r²SCAN+rVV10 with HSE06 band edges run on Cu2SnTe3 (010)/YAlO3 (001) Schottky contact (remark: this method failed a lab check: a barrier's change between two metals on one substrate) finished: n-SBH = 3.93 eV, p-SBH = 3.43 eV
r²SCAN with HSE06 band edges run on ZrCu5 in contact with AlN (0001) (remark: this method failed its lab check) finished: n-SBH = 3.12 eV, p-SBH = 2.49 eV
r²SCAN with HSE06 band edges run on Pt in contact with AlGaAs2 (110) (remark: this method failed a lab check: a barrier's change between two contacts on one III–V crystal; this method failed a lab check: a barrier's change between two nitrides or other such compounds on Si or Ge) finished: n-SBH = 1.10 eV, p-SBH = 0.64 eV
r²SCAN with HSE06 band edges run on SrSi on ZnO(0001) (remark: this method failed its lab check) finished: n-SBH = -1.26 eV, p-SBH = 3.76 eV